Computed values

compound	space group	case	method	remark	result
Ga3AlO6	R-3	Cl on O's site, site 18f at 0.01 0.7 0.12, in the growth that favours it most	r²SCAN with HSE06 band edges	-	E$_{f}$(q = +1, E$_{F}$ = E$_{VBM}$) -0.62 eV
shcherbinaite (V$_{2}$O$_{5}$)	-	molybdenum atom occupying a vanadium lattice site, under the most favorable growth conditions for the defect	r²SCAN+rVV10 with HSE06 band edges	further charges may be stable	E$_{f}$(q = +1, E$_{F}$ = E$_{VBM}$) -2.30 eV; E$_{f}$(q = 0, E$_{F}$ = E$_{VBM}$) 0.46 eV
KBOF$_{2}$	P2$_{1}$/c, #14	praseodymium atom occupying a potassium lattice site, Wyckoff site 4e at 0.35, 0.72, 0.85, growth conditions giving the lowest defect formation energy	r²SCAN with HSE06 band edges	further charges may be stable	E$_{f}$(q = +1, E$_{F}$ = E$_{VBM}$) -0.98 eV
YVO4	Cmcm	Mo on V's site, in the growth that favours it most	r²SCAN with HSE06 band edges	further charges may be stable	E$_{f}$(q = +1, E$_{F}$ = E$_{VBM}$) -2.92 eV; E$_{f}$(q = -1, E$_{F}$ = E$_{VBM}$) 6.13 eV